Simulation summary

[DFT (r2SCAN)] ordered Hf0.25Ti1.75N (space group Amm2, #38), neutral N vacancy (site 1 of 3), 24-atom cell: density of states within about 0.4 eV of the Fermi level = 0.564 states/eV per atom
[DFT-LDA] SbAsF6 (space group Pm, #6), Ge substitutional on As, 1 in 4: net spin moment of the cell = 1 μB, largest spin moment on one atom = 0.372 μB
[DFT (r2SCAN)] Rh3Co2Al5 (space group C2/m), (100) surface, 18.0 Å film: calculated band gap = 0.0 eV
[HSE06+D3(BJ)] In2GaAsSb2(010) slab (space group Imm2, #44), 19.9 Å film: ionization potential = 4.9 eV
[PET-OMAD-S (machine-learned potential)] Ta2Ga3 (space group P4/m), Hg substituting for Ga (next to 4 Ga and 8 Ta), 1 in 18: substitution energy = 0.8 eV
[DFT (PBEsol)] Ti2AlN MAX phase: calculated band gap = 0.0 eV [experiment: band gap 0 eV (MAX phase, a metal, no gap)]
[PET-MAD-S 1.6+D3(BJ) (machine-learned potential)] antifluorite dilithium telluride(111) slab, 3.7 Å film: surface energy = 0.4 J/m2
[DFT (PBE)] ordered Zr0.5Ti0.5NbN2(010) slab (space group C2/m, #12), 6.3 Å film: density of states within about 0.2 eV of the Fermi level = 0.642 states/eV per atom
[DFT (r2SCAN)] TiNbAlC (space group P-6m2, #187): volume = 14 Å³/atom
[r2SCAN+D3(BJ)] CdSn5O6 (space group Pmm2, #25), S substitutional on O (site 1 of 4), 1 in 12: density of states within about 0.4 eV of the Fermi level = 0.090 states/eV per atom
[r2SCAN+D3(BJ)-ATM] lithium niobite (LiNbO2) (space group P63/mmc, #194), F substitutional on O, 1 in 16: calculated gap between filled and empty levels = 0.000 eV
[PBE+D3(BJ)] rhombohedral antimony(III) selenide, neutral Sb on the Se site (6-fold site), 35-atom cell, Sb-rich (remark: doubtful): formation energy = 0.9 eV
[LAK] ordered MgSn0.25Ge0.25Si0.5N2 (space group P1, #1) (remark: doubtful: it includes the strain energy of another functional's geometry): energy of mixing from Mg2GeSiN4 and Mg2SnSiN4 in the Pc structure = 9.695 meV/atom
[DFT (PBEsol)] monoclinic aluminium niobate: calculated smallest direct gap = 3.835 eV
[PBE+D3(BJ)] Sn3S2Se4 (space group Cm), sheet, 2 layers (remark: doubtful): hole mass (harmonic mean over directions) = 0.370 m_e
[DFT (PBEsol)] L10 AuCu(110) slab, 16.0 Å film: work function = 5.0 eV
[SCAN] CoNi4Al5 (space group Cmmm, #65): density of states within about 0.4 eV of the Fermi level = 0.430 states/eV per atom, spin polarisation near the Fermi level = -5.01 %, largest spin moment on one atom = 0.971 μB
[DFT (PBEsol)] Na2MnCl4(010) slab (space group Pbam, #55), 11.7 Å film: electron affinity = 3.4 eV
[vdW-DF-cx] TaMoS2Se2 (space group P-6m2, #187), neutral S on the Se site, 24-atom cell (remark: doubtful): density of states within about 0.4 eV of the Fermi level = 0.368 states/eV per atom
[DFT (r2SCAN)] Hf2Nb2CN3 (space group Pm, #6), O substitutional on N (site 1 of 3), under -0.75% of biaxial strain in the (001) plane ({0001} on the underlying hexagonal axes), 16.7% O: density of states within about 0.4 eV of the Fermi level = 0.246 states/eV per atom
[DFT-LDA] L12 PtNi3 (space group Pm-3m), (111) surface, 8.4 Å film: density of states within about 0.2 eV of the Fermi level = 1.853 states/eV per atom, spin polarisation near the Fermi level = -70.17 %, largest spin moment on one atom = 0.691 μB
[rVV10] SnO (space group Pmn21), sheet, 2 layers: cleavage energy = 0.4 J/m2
[DFT (PBE)] Ta3GeSi5(001) slab (space group C2, #5), 13.3 Å film: calculated band gap = 0.0 eV
[DFT (PBEsol)] ordered Ta0.25Nb0.75N (space group Fmm2, #42), B substitutional on N (next to 4 Nb and 2 Ta), 25% B: density of states within about 0.4 eV of the Fermi level = 0.506 states/eV per atom